Computed values

Task: estimate the r²SCAN result for tetragonal W2Mo5 intermetallic (I4/mmm).
Answer: DOS within ~0.4 eV of EF 0.542 states/eV per atom

Task: estimate the r²SCAN result for a Co_{Ni} center in orthorhombic titanium nickel phosphide (TiNiP) (Pnma) (sublattice concentration 1/8).
Answer: DOS within ~0.4 eV of EF 0.630 states/eV per atom

Q: What does MVS give for trigonal Y2Cu6Al intermetallic (P-3m1)?
A: The DOS within ~0.4 eV of EF is 0.455 states/eV per atom.

Task: estimate the HSE result for orthorhombic Mo2Rh5Co intermetallic (Amm2).
Answer: DOS within ~0.4 eV of EF 0.470 states/eV per atom, electron spin polarization in an energy window around EF 9.99 % and maximum site-projected spin moment 2.271 μ_B